First-principles data

Si dangling bond (backed by two N and one O) with added Cl near the interface of Si4O5N2 on Si(001), 1.9 Å deep in a-Si4O5N2, measured from interface 1
functional: r2SCAN
remark: one site in one model; the site was built around H, so may be tight; a lower structure may be missing; not checked against measurements
passivation energy E_pass vs. molecular Cl2 (EF = Ev + Eg/2 of Si, exothermic if negative): -2.86 eV
reaction energy for passivation by HCl with release of 1/2 H2 (EF at Si mid-gap, negative = exothermic): -1.89 eV

clean Ru(0001) surface, C atom (in C4H11OSi; bonded to 3 H and C) of reacted SiMe3(OEt) (split into C4H11OSi (on Ru) and CH3 (on Ru)), adsorbate coverage of 0.99 per nm²
functional: PBEsol ΔSCF on r2SCAN+rVV10 geometries
remark: not checked against measurements; other products may be lower; the hole is probably overscreened in this small cell; a charge-transfer final state, so the main line may lie higher
core-level C 1s binding-energy shift (relative to C bonded to 3 H and C in gaseous SiMe3(OEt), after adding the adsorbate-free surface's work function): -0.54 eV